Computed values

In2ZnRh2La [Cccm] by PET-OMat-S (machine-learned potential) => incompressibility 95 GPa
InGaPSb [P2221] by DFT-PBEsol => incompressibility 58 GPa
ZrTi4N4 [I4/m] by SevenNet-l3i5 (machine-learned potential) => incompressibility 238 GPa
Al3NiPt2 [R3m] by DFT-HSE06 => incompressibility 143 GPa
Cd4SSeTe2 [P3m1] by MACE-MPA-0 (machine-learned potential) => incompressibility 38 GPa
RuLa2NaO6 [C2/m] by DFT-PBEsol (remark: not the ground state) => incompressibility 101 GPa
Cu2MgB2 [I4/mmm] by DFT-PBEsol => incompressibility 155 GPa
SrYB2O6 [R-3] by HISS => incompressibility 92 GPa
TiBe5 [P6/mmm] by DFT (LDA) => incompressibility 139 GPa
NbAu3Te4 [P-43m] by PET-MAD-S 1.6 (machine-learned potential) => incompressibility 34 GPa
PbTiF6 [Fm-3m] by DFT-PBEsol => incompressibility 55 GPa
ZrSnSe3Te [P3m1] by rVV10 => incompressibility 33 GPa
Al5WTi2 [Pmmm] by MACE-MPA-0 (machine-learned potential) => incompressibility 142 GPa
YLiC [F-43m] by DFT-PBEsol => incompressibility 95 GPa
Ta2Ge [I4/mcm] by DFT-PBEsol => incompressibility 216 GPa
PtCdMgO4 [Imma] by SevenNet-l3i5 (machine-learned potential) => incompressibility 125 GPa
In6Te3SeS2 [P1] by rVV10 => incompressibility 25 GPa
LiSeAsS [Pm] by DFT-HSE06 => incompressibility 31 GPa
Rb3ScBr6 [R-3] by DFT-PBEsol => incompressibility 13 GPa
Al3AsSb2 [P3m1] by DFT-PBEsol => incompressibility 58 GPa
KGeO6I [P312] by SevenNet-0 (machine-learned potential) => incompressibility 56 GPa
Sn2Al3PtCa3 [P-62m] by DFT-PBEsol => incompressibility 66 GPa
Bi2Br4ICl [Cm] by rVV10 => incompressibility 14 GPa
MoB3 [R-3m] by DFT-r2SCAN => incompressibility 279 GPa
BiCa4Au4Sb3 [P-43m] by DFT-PBEsol => incompressibility 64 GPa
Cd2Mg2Se3S [P1] by DFT-PBEsol => incompressibility 48 GPa
Ge2TeS2 [Cc] by DFT-r2SCAN => incompressibility 8 GPa
Zn3Au2CuPd6 [Cmmm] by MACE-MPA-0 (machine-learned potential) => incompressibility 140 GPa
CuRuZr4 [Cmmm] by DFT-PBEsol => incompressibility 136 GPa
NaLiCdTiO4 [I-4] by DFT-PBEsol => incompressibility 67 GPa
Al4InNAs4 [R3m] by DFT-PBEsol => incompressibility 78 GPa
ReNi8 [I4/mmm] by MACE-MPA-0 (machine-learned potential) => incompressibility 230 GPa